Computed values

| formula | symmetry | functional | remark | mixing enthalpy with respect to P42/mnm PbO2 and P42/mnm SiO2 [meV/atom] |
|---|---|---|---|---|
| PbSi3O8 | Immm | DFT (PBEsol) | doubtful: the cell and its end members may not have kept one structure | 200.6 |